First-principles data

compound	case	functional	remark	result
β-Ga2O3 (C2/m) with Al on 8.33% of the Ga sites (3.2×10²¹ cm⁻³)	periodic array of neutral dopants, site beside 6 O, at the undoped r2SCAN lattice, site symmetry m, no spin-orbit coupling	TASK on r2SCAN geometries	not checked against measurements; another form is close in energy, and other methods may prefer it	E_V(doped) − E_V(undoped) with the host cores aligned 0.046 eV; retained spectral weight at the valence band maximum (VBM) 98 %; proportion of the VBM wavefunction residing on Al 0.1 %; CBM shift upon doping, with host-core alignment 0.111 eV; Bloch character retained by the conduction band edge 99 %; proportion of the CBM wavefunction residing on Al 1.5 %
B-doped 4H-SiC (P6₃mc, 1.56% of Si sites substituted, 7.6×10²⁰ cm⁻³)	periodic array of neutral dopants, site beside 4 C (hexagonal), at the undoped r2SCAN lattice, site symmetry 3m, no spin-orbit coupling	DFT-r2SCAN	not checked against measurements; another form is close in energy, and other methods may prefer it	E_V(doped) − E_V(undoped) with the host cores aligned 0.098 eV; retained spectral weight at the valence band maximum (VBM) 94 %; proportion of the VBM wavefunction residing on B 1.1 %; CBM shift upon doping, with host-core alignment 0.063 eV; Bloch character retained by the conduction band edge 99 %; proportion of the CBM wavefunction residing on B 0.1 %
GaAs (F-43m) with Si replacing 3.7% of the Ga atoms (8.1×10²⁰ cm⁻³)	periodic array of neutral dopants, at the undoped r2SCAN lattice, no spin-orbit coupling	LAK on r2SCAN geometries	not checked against measurements	E_V(doped) − E_V(undoped) with the host cores aligned -0.058 eV; retained spectral weight at the valence band maximum (VBM) 98 %; proportion of the VBM wavefunction residing on Si 0.4 %; CBM shift upon doping, with host-core alignment -0.185 eV; Bloch character retained by the conduction band edge 73 %; proportion of the CBM wavefunction residing on Si 8.8 %
InAs (F-43m) with Zn replacing 3.7% of the In atoms (6.6×10²⁰ cm⁻³)	periodic array of neutral dopants, at the undoped r2SCAN+rVV10 lattice, no spin-orbit coupling	LAK on r2SCAN geometries	not checked against measurements	E_V(doped) − E_V(undoped) with the host cores aligned 0.064 eV; retained spectral weight at the valence band maximum (VBM) 98 %; proportion of the VBM wavefunction residing on Zn 1.7 %; CBM shift upon doping, with host-core alignment 0.056 eV; Bloch character retained by the conduction band edge 100 %; proportion of the CBM wavefunction residing on Zn 1.3 %
crystalline germanium (Fd-3m) with 8.1×10²⁰ cm⁻³ of tellurium impurities occupying 1.85% of the lattice sites	periodic array of neutral dopants, at the undoped r2SCAN lattice, no spin-orbit coupling, conduction band edge taken at L	TASK on r2SCAN geometries	not checked against measurements	E_V(doped) − E_V(undoped) with the host cores aligned -0.123 eV; retained spectral weight at the valence band maximum (VBM) 97 %; proportion of the VBM wavefunction residing on Te 2.8 %; CBM shift upon doping, with host-core alignment -0.204 eV; Bloch character retained by the conduction band edge 85 %; proportion of the CBM wavefunction residing on Te 7.4 %
ZnO (P63mc) with Ga on 2.78% of the Zn sites (1.2×10²¹ cm⁻³)	periodic array of neutral dopants, at the undoped r2SCAN lattice, no spin-orbit coupling	HSE06 on r2SCAN geometries	not checked against measurements	E_V(doped) − E_V(undoped) with the host cores aligned -0.032 eV; retained spectral weight at the valence band maximum (VBM) 92 %; proportion of the VBM wavefunction residing on Ga 0.1 %; CBM shift upon doping, with host-core alignment -0.205 eV; Bloch character retained by the conduction band edge 99 %; proportion of the CBM wavefunction residing on Ga 2.4 %
3C-SiC crystal (F-43m) with 1.8×10²¹ antimony atoms per cubic centimeter incorporated on 3.7% of its silicon sites	periodic array of neutral dopants, at the undoped r2SCAN lattice, no spin-orbit coupling	TASK on r2SCAN geometries	not checked against measurements	E_V(doped) − E_V(undoped) with the host cores aligned -0.071 eV; retained spectral weight at the valence band maximum (VBM) 99 %; proportion of the VBM wavefunction residing on Sb 1.8 %; CBM shift upon doping, with host-core alignment -0.140 eV; Bloch character retained by the conduction band edge 99 %; proportion of the CBM wavefunction residing on Sb 9.3 %
Sn-doped ZnO (P63mc, 2.08% of Zn sites substituted, 8.8×10²⁰ cm⁻³)	periodic array of neutral dopants, at the undoped r2SCAN lattice, no spin-orbit coupling	TASK on r2SCAN geometries	not checked against measurements	E_V(doped) − E_V(undoped) with the host cores aligned -0.011 eV; retained spectral weight at the valence band maximum (VBM) 96 %; proportion of the VBM wavefunction residing on Sn 0.1 %
Ga-doped 4H-SiC (P6₃mc, 1.56% of C sites substituted, 7.6×10²⁰ cm⁻³)	periodic array of neutral dopants, site beside 4 Si (hexagonal), at the undoped r2SCAN lattice, site symmetry 3m, no spin-orbit coupling	LAK on r2SCAN geometries	not checked against measurements; another form is close in energy, and other methods may prefer it	E_V(doped) − E_V(undoped) with the host cores aligned -0.123 eV; retained spectral weight at the valence band maximum (VBM) 79 %; proportion of the VBM wavefunction residing on Ga 1.2 %; difference in valence band edge energy between spin channels (minority minus majority) 0.019 eV; CBM shift upon doping, with host-core alignment -0.009 eV; Bloch character retained by the conduction band edge 97 %
Si₃Ge (P-4m2) doped with antimony to 7.5×10²⁰ cm⁻³ (6.25% of the germanium sites)	ordered alloy, periodic array of neutral dopants, at the undoped r2SCAN lattice, no spin-orbit coupling	LAK on r2SCAN geometries	not checked against measurements	E_V(doped) − E_V(undoped) with the host cores aligned -0.044 eV; retained spectral weight at the valence band maximum (VBM) 100 %; proportion of the VBM wavefunction residing on Sb 2.6 %; CBM shift upon doping, with host-core alignment -0.115 eV; Bloch character retained by the conduction band edge 95 %; proportion of the CBM wavefunction residing on Sb 6.4 %
SnO2 (P42/mnm) with Ta on 4.17% of the Sn sites (1.1×10²¹ cm⁻³)	periodic array of neutral dopants, at the undoped r2SCAN lattice, no spin-orbit coupling	TASK on r2SCAN geometries	not checked against measurements	E_V(doped) − E_V(undoped) with the host cores aligned -0.046 eV; retained spectral weight at the valence band maximum (VBM) 99 %; proportion of the VBM wavefunction residing on Ta 0.0 %; CBM shift upon doping, with host-core alignment 0.062 eV; Bloch character retained by the conduction band edge 97 %; proportion of the CBM wavefunction residing on Ta 1.2 %
SnO₂ (P42/mnm) heavily doped with Sb to 1.7×10²¹ cm⁻³ (6.25% substitution of Sn)	periodic array of neutral dopants, at the undoped r2SCAN lattice, no spin-orbit coupling	HSE06 on r2SCAN geometries	not checked against measurements	E_V(doped) − E_V(undoped) with the host cores aligned -0.066 eV; retained spectral weight at the valence band maximum (VBM) 99 %; proportion of the VBM wavefunction residing on Sb 0.0 %; CBM shift upon doping, with host-core alignment -0.410 eV; Bloch character retained by the conduction band edge 97 %; proportion of the CBM wavefunction residing on Sb 7.4 %
Si₃Ge (P-4m2) doped with aluminum to 2.5×10²⁰ cm⁻³ (2.08% of the germanium sites)	ordered alloy, periodic array of neutral dopants, at the undoped r2SCAN lattice, no spin-orbit coupling	LAK on r2SCAN geometries	not checked against measurements	E_V(doped) − E_V(undoped) with the host cores aligned 0.060 eV; retained spectral weight at the valence band maximum (VBM) 91 %; proportion of the VBM wavefunction residing on Al 1.9 %; CBM shift upon doping, with host-core alignment 0.026 eV; Bloch character retained by the conduction band edge 99 %; proportion of the CBM wavefunction residing on Al 0.4 %
Lu-doped In₂O₃ (Ia-3, 6.25% of In sites substituted, 1.9×10²¹ cm⁻³)	periodic array of neutral dopants, site beside 6 O, at the undoped r2SCAN lattice, site symmetry 2, no spin-orbit coupling	LAK on r2SCAN geometries	not checked against measurements; another form is close in energy, and other methods may prefer it	E_V(doped) − E_V(undoped) with the host cores aligned -0.023 eV; retained spectral weight at the valence band maximum (VBM) 94 %; proportion of the VBM wavefunction residing on Lu 0.2 %; CBM shift upon doping, with host-core alignment 0.165 eV; Bloch character retained by the conduction band edge 97 %; proportion of the CBM wavefunction residing on Lu 2.0 %
SiGe (F-43m) with Sn on 3.7% of the Si sites (8.7×10²⁰ cm⁻³)	ordered alloy, periodic array of neutral dopants, at the undoped r2SCAN lattice, no spin-orbit coupling	TASK on r2SCAN geometries	not checked against measurements	E_V(doped) − E_V(undoped) with the host cores aligned 0.055 eV; retained spectral weight at the valence band maximum (VBM) 97 %; proportion of the VBM wavefunction residing on Sn 4.6 %; CBM shift upon doping, with host-core alignment 0.002 eV; Bloch character retained by the conduction band edge 98 %; proportion of the CBM wavefunction residing on Sn 1.9 %
Si (Fd-3m) with Al on 0.781% of the Si sites (3.9×10²⁰ cm⁻³)	periodic array of neutral dopants, at the undoped r2SCAN lattice, no spin-orbit coupling	HSE06 on r2SCAN geometries	not checked against measurements	E_V(doped) − E_V(undoped) with the host cores aligned 0.100 eV; retained spectral weight at the valence band maximum (VBM) 92 %; proportion of the VBM wavefunction residing on Al 2.6 %; CBM shift upon doping, with host-core alignment 0.026 eV; Bloch character retained by the conduction band edge 99 %; proportion of the CBM wavefunction residing on Al 0.4 %